First-principles data

- TaWN (P4/nmm), Zr substituting for Ta, 1 in 8: r²SCAN+SOC ΔE_sub -1.26 eV
- CaLa2HfO6 (R3, No. 146), vanadium-on-hafnium substitution, on 1 of 4 sublattice sites: PBEsol (remark: doubtful: two programs disagree under PBEsol) ΔE_sub 3.62 eV
- Ba2SrMg (P4/mmm), Pb substituting for Mg, 1 in 8: r²SCAN ΔE_sub -1.63 eV
- MgIn2Po4 (I-4, No. 82), cadmium-on-magnesium substitution, on 1 of 5 sublattice sites: HSE06 (remark: doubtful: it includes the strain energy of another functional's geometry) ΔE_sub 0.64 eV